RPBE//rev-vdW-DF2 predicts that a PhEt overlayer on Mo(110) (1.75 nm² cell, PhEt: ethylbenzene) (remark: not checked against measurements; a forced packing, past saturation) has a mean adsorption energy per adsorbate (negative if bound) (2.9 per nm²) of 0.14 eV.
ωB97X-D3(BJ) predicts that gaseous Te(NMe2)(OH)⁺ (doublet, cation of: (dimethylamido)(hydroxo)tellurium) has a Te-N distance of 1.950 Å, a Te-O distance of 1.901 Å and a N-Te-O angle of 97 degrees.
rev-vdW-DF2//r²SCAN+rVV10 predicts that the reaction N-H* + SiH2Cl2 → N-SiH2Cl* + HCl (first ligand exchange) on 2×1-reconstructed Si(100) with NH₂ and H sharing each dimer and no alternation of the NH₂ side along the row (1.18 nm² cell) (remark: not checked against measurements) has an adsorption energy before reaction (negative if bound) of -0.29 eV, a reaction energy (from the separated reactants to the separated products) of 0.10 eV, a reaction energy (from the separated reactants to the separated products, at the best site found) of 0.02 eV, a reaction energy (from the separated reactants to the adsorbed products, before desorption) of -0.19 eV and a desorption energy of the gaseous product of 0.29 eV.
transition-state theory on r²SCAN+rVV10 (no better than guessing on published processes) predicts that the initial uptake of tricarbonyl(trimethylenemethane)ruthenium after the inhibitor CF3COOH (100 Pa; a full layer wherever it stays) on uncovered Ru(0001) compared with a SiOCH surrogate, methylated amorphous SiO₂ carrying 2.8 Si-bound CH₃ and 1.4 OH per nm² (precursor at 10 Pa) (remark: this method missed its lab check on sticking probabilities; first steps on ideal surfaces, not a film's selectivity; one patch of a glass that a learned potential made; the slab may have a lower form; this approach missed its lab check on selectivity) has a log10 of the uptake rate on Ru(0001) over that on SiOCH (150 °C) of -26.9.